rev-vdW-DF2 run on reaction Ru(acac)3* + O* → Ru(acac)2* + CH3C(O)2CHC(CH3)O* on Ru(0001) precovered with 5.0 O per nm², 1.59 nm² cell, acac: acetylacetonate (remark: this method missed its lab check on clean surfaces' barriers; the barrier may be far too high, as the path may not begin at the reactant's lowest pose; the barrier may be too low, as DFT didn't follow the whole path; DFT didn't follow the whole path) finished: transition-state energy relative to the separately adsorbed reactants = 1.68 eV
r2SCAN on r2SCAN+rVV10 geometries run on non-crystalline SiO2 carrying 4.1 OH per nm² of surface, adsorbed product of the step O-H* + O-ZrCl3* → (O)2ZrCl2* + HCl (earlier: ZrCl4 binds at O-H and loses Cl as HCl), areal coverage of 0.69 per square nanometer (remark: one small patch, and a learned potential made the glass; the surface is metastable, as it has a lower form; the product may have lower forms) finished: adsorption-induced vacuum level shift ΔE_vac (relative to the surface without adsorbate) = 0.05 eV
RPBE//r2SCAN+rVV10 run on clean a-Al2O3, reaction Al(CF3COO)3* + 3 H* (on O) → Al vacancy holding 3 H + Al(CF3COO)3(g) at a top Al atom (originally bonded to 3 O), A = 1.11 nm² per surface cell (remark: not checked against measurements; crowded by its periodic images; one patch of a glass that a learned potential made) finished: energy cost of releasing the etch product from the surface into the gas phase = 2.35 eV
DFT (PBEsol) run on TaFeP (Pnma), r2SCAN-relaxed structure, b < a < c finished: average Fermi velocity = 2.58 ×10⁵ m/s
HSE06 (partly with r2SCAN force constants) + T-matrix and Boltzmann transport run on 3C-SiC (F-43m), P in an interstitial position, charge state +5, free-carrier scattering neglected, defect concentration 1 × 10²⁰ cm⁻³ (remark: the same calculation in r2SCAN missed its lab check on dopants that give free carriers; the defect's scattering is probably a little low) finished: mode-averaged phonon-defect scattering rate at 2 THz with only the interatomic force constants (IFCs) perturbed = 0.12 ns⁻¹, mode-averaged phonon-defect scattering rate at 3 THz with only the interatomic force constants (IFCs) perturbed = 0.74 ns⁻¹, mode-averaged phonon-defect scattering rate at 4 THz with only the interatomic force constants (IFCs) perturbed = 2.8 ns⁻¹, mode-averaged phonon-defect scattering rate at 6 THz with only the interatomic force constants (IFCs) perturbed = 24 ns⁻¹, mode-averaged phonon-defect scattering rate at 8 THz with only the interatomic force constants (IFCs) perturbed = 170 ns⁻¹, mode-averaged phonon-defect scattering rate at 12 THz with only the interatomic force constants (IFCs) perturbed = 250 ns⁻¹
hybrid DFT (HSE06) run on Ge, F on a lattice site, Δμ_i = 0 for all elements, relative to the elemental phases (remark: an unsure finite-size correction; not checked against measurements) finished: defect formation energy E^f for a mid-gap Fermi level = 0.08 eV, energetically most favorable charge state, Fermi level halfway between VBM and CBM = 0.00 e, formation energy (charge +1, Fermi level at VBM) = 0.05 eV, formation energy (charge 0, Fermi level at VBM) = 0.08 eV, formation energy (charge -3, Fermi level at VBM) = 1.63 eV
harmonic transition-state theory on RPBE//rev-vdW-DF2 run on the reaction CH3C(CH2)CH3* → CH3C(CH)CH3* + H* on Mo/N-terminated β-Mo2N(001) finished: 200 °C forward rate constant, log10(k/s⁻¹) = 7.1, 300 °C forward rate constant, log10(k/s⁻¹) = 8.0, 400 °C forward rate constant, log10(k/s⁻¹) = 8.7, common logarithm of the rate constant of the back reaction in s⁻¹ per site, at 300 °C and unit coverages = 7.4, log10 of the reactive sticking probability at 300 °C = -8.6
hybrid DFT (HSE06) run on diamond (C), Re on a lattice site, ground-state configuration in each charge state finished: shift of the defect formation energy on -1.5% hydrostatic volume change, q = -1, Fermi level pinned at the valence band maximum = 649 meV, shift of the defect formation energy on +1.5% hydrostatic volume change, q = -1, Fermi level pinned at the valence band maximum = -633 meV, ΔE_f at -2% biaxial strain in the (001) plane, lowest-energy defect orientation, q = -1, E_F = E_VBM = 1395 meV, ΔE_f at +2% biaxial strain in the (001) plane, lowest-energy defect orientation, q = -1, E_F = E_VBM = -1721 meV, E_form(ε = -1%) − E_form(ε = 0), uniaxial σ ∥ [110], q = -1, E_F = E_V, lowest-energy orientation = 322 meV, E_form(ε = +1%) − E_form(ε = 0), uniaxial σ ∥ [110], q = -1, E_F = E_V, lowest-energy orientation = -432 meV
scalar-relativistic r2SCAN run on isolated system of one neutral strontium atom and one neutral yttrium atom, putative electronic ground state finished: relative energy E_rel of the second-lowest vs. the lowest electronic configuration found at 2 Å = 0.32 eV, relative energy E_rel of the second-lowest vs. the lowest electronic configuration found at 2.2 Å = 0.01 eV, relative energy E_rel of the second-lowest vs. the lowest electronic configuration found at 2.4 Å = 0.16 eV, relative energy E_rel of the second-lowest vs. the lowest electronic configuration found at 2.6 Å = 0.21 eV, relative energy E_rel of the second-lowest vs. the lowest electronic configuration found at 2.8 Å = 0.42 eV, relative energy E_rel of the second-lowest vs. the lowest electronic configuration found at 3 Å = 0.53 eV
harmonic transition-state theory on RPBE//rev-vdW-DF2 run on reaction Ti(CH3)2Cp2* → Ti(CH2)(CH3)Cp2* + H* on Si-terminated C54-TiSi2(111) (remark: the reactant is unbound in this method, so this means little) finished: 200 °C forward rate constant, log10(k/s⁻¹) = 4.3, 300 °C forward rate constant, log10(k/s⁻¹) = 5.7, 400 °C forward rate constant, log10(k/s⁻¹) = 6.6
PBE0-D3(BJ) run on gaseous [Pb(NEtMe)2]2 finished: molecular dipole = 0.59 D, energy of the highest-lying occupied molecular orbital = -5.31 eV, computed H-L gap = 4.60 eV, ZPE = 1154.6 kJ mol⁻¹, S°(298 K) = 761 J/(mol K), harmonic vibrational frequency of the most intense IR band = 2933 cm-1
ωB97X-D3(BJ) run on gaseous BMe2(OSiH3)⁺, doublet, cation of: dimethyl(siloxy)borane finished: ZPVE = 2.850 eV
r2SCAN+rVV10 run on (100) surface of β-ZrF4, ligand transfer F* + SiCl4 → Cl* + SiFCl3, which hands Cl to a top Zr atom (originally bonded to 6 F), A = 1.54 nm² per surface cell (remark: not checked against measurements; the product has a lower form) finished: energy of the separated products relative to the separated reactants = 0.04 eV, desorption energy of the gaseous reaction product = 0.76 eV
scalar-relativistic MP2 run on isolated system of one neutral iodine atom and one neutral rhenium atom, energies in the center-of-mass system, collision at zero impact parameter, lowest state found (remark: not checked against measurements) finished: distance of closest approach at 300 eV = 1.015 angstrom, distance of closest approach at 1000 eV = 0.757 angstrom, distance of closest approach at 3000 eV = 0.558 angstrom
hybrid DFT (HSE06) run on monoclinic HfO2, Nb dopant on a Hf site, charge -1, spin 1, about C1 symmetry, nucleus: O with 2 Hf at 1.99 to 2.07 Å and 1 Nb at 2.13 Å, 2.13 Å from the atom with the most spin finished: isotropic part of the ¹⁷O hyperfine tensor = 3.05 MHz, ¹⁷O anisotropic hfi parameter (A∥ − a)/2 = -1.75 MHz, electric quadrupole interaction constant eQV_zz/h of O-17 = -1.40 MHz, quadrupolar asymmetry parameter η_Q = 0.68, Voronoi spin population of the atom = 0.074 electrons, s-orbital spin population in the atom's PAW sphere = -0.001 electrons
RPBE//rev-vdW-DF2 run on BF on Mo(111) (remark: the same calculation in rev-vdW-DF2 missed its lab check) finished: reaction energy to form it from the gases BH3, HF and H2 = -2.12 eV